DFT results

r2SCAN+rVV10 gives AlN(10-10), with one NH2 on each top Al and one H on each top N, after replacing 4.3 NH2 per nm² by Cl (in-plane supercell area: 0.93 nm2) (remark: from a provisional projection) an arithmetic mean of the Cl-Al ICOHP over added Cl atoms bonded to 1 Al of -6.65 eV and an average Cl–Al ICOBI of added Cl atoms coordinated to 1 Al of 0.75.